Compound	Case	Theory	Remark	ΔEB(Ga 1s, initial state) with respect to the pristine-film Ga average [eV]	Initial-state Ga 1s core-level shift (CLS) from the same atom's binding energy in the pristine structure [eV]
amorphous InGaZnO₄ quenched at 270 K/ps	Ga atom (bonded to 4 O; 3.64 Å from the defect) at an O vacancy holding two H (charge +2; as one H on metal and a hydroxyl; the missing O was bonded to 2 In and 2 Ga; nearest metals Ga at 1.8 Å, In at 2.0 Å, Ga at 2.4 Å, In at 2.6 Å and In at 3.7 Å)	DFT (r2SCAN)	not checked against measurements; a learned potential made the glass; without the cell's charged background, about 0.2 eV higher per unit of positive charge; with the core hole its sign may differ	0.13	0.25